Computed values

compound  theory  remark  result
non-crystalline Ti13.3Zr11.6La10.2O65  r²SCAN with HSE06's shift  a learned potential made the glass  calculated band gap energy by the Tauc method 4.49 eV; n at 633 nm 2.187
amorphous Sb29Ge14Se44Te13  r²SCAN with HSE06's shift  a learned potential made the glass; this method failed a lab check: Tauc gap, between like materials  calculated band gap energy by the Tauc method 1.06 eV
non-crystalline Si25Al10.9Ca4.4O37.6N22.1  r²SCAN with HSE06's shift  a learned potential made the glass  calculated band gap energy by the Tauc method 5.32 eV; n at 633 nm 1.761
non-crystalline GeAsTeSe (atomic ratio Ge:As:Te:Se = 31:19:28:22)  r²SCAN with HSE06's shift  a learned potential made the glass; this method failed a lab check: Tauc gap, between like materials  calculated band gap energy by the Tauc method 0.726 eV
non-crystalline Al23.9B7.7Si6.9O61.4  r²SCAN with HSE06's shift  a learned potential made the glass  calculated band gap energy by the Tauc method 6.13 eV; n at 633 nm 1.593
non-crystalline GeAsSe (atomic ratio Ge:As:Se = 37:21:42)  r²SCAN with HSE06's shift  a learned potential made the glass; this method failed a lab check: Tauc gap, between like materials  calculated band gap energy by the Tauc method 0.952 eV
non-crystalline Si23.6Al13.4B3.7O32.7N26.7  r²SCAN with HSE06's shift  a learned potential made the glass  calculated band gap energy by the Tauc method 5.30 eV; n at 633 nm 1.790
non-crystalline Al13.3B10.3Si9.9Y4.6O62  r²SCAN with HSE06's shift  a learned potential made the glass  calculated band gap energy by the Tauc method 6.55 eV; n at 633 nm 1.615
amorphous Ta57Ti23Zr20 oxide  r²SCAN with HSE06's shift  a learned potential made the glass  calculated band gap energy by the Tauc method 4.37 eV; n at 633 nm 2.211
non-crystalline Zr19Ti8.3La7.3O65.5  r²SCAN with HSE06's shift  a learned potential made the glass  calculated band gap energy by the Tauc method 4.45 eV; n at 633 nm 2.202
amorphous Ge36P7Se51S6  r²SCAN with HSE06's shift  a learned potential made the glass; this method failed a lab check: Tauc gap, between like materials  calculated band gap energy by the Tauc method 1.35 eV
non-crystalline Zr24.3Hf10.9O53.1N11.7  r²SCAN with HSE06's shift  a learned potential made the glass  calculated band gap energy by the Tauc method 3.68 eV; n at 633 nm 2.326
non-crystalline AsSeS (atomic ratio As:Se:S = 22:57:21)  r²SCAN with HSE06's shift  a learned potential made the glass; this method failed a lab check: Tauc gap, between like materials  calculated band gap energy by the Tauc method 1.66 eV
non-crystalline GeSbSe (atomic ratio Ge:Sb:Se = 23:38:39)  r²SCAN with HSE06's shift  a learned potential made the glass; this method failed a lab check: Tauc gap, between like materials  calculated band gap energy by the Tauc method 0.551 eV
non-crystalline Al33.3Mg8.3O58.3  r²SCAN with HSE06's shift  a learned potential made the glass  calculated band gap energy by the Tauc method 5.15 eV; n at 633 nm 1.662
non-crystalline Bi25.1Si12.4O62.5  r²SCAN with HSE06's shift  a learned potential made the glass  calculated band gap energy by the Tauc method 3.74 eV; n at 633 nm 2.139